Simulation summary

We ran MACE-MPA-0 (machine-learned potential) on cadmium at the antimony position in enargite-type Cu<sub>3</sub>SbS<sub>4</sub> (substitution level 1/4) and found that its substitution energy is -0.29 eV.
When Se substituting for P (site 2 of 2) in Ga4NP2As (space group Cm) (1 in 8) is calculated with GGA-PBEsol, the substitution energy is 0.09 eV.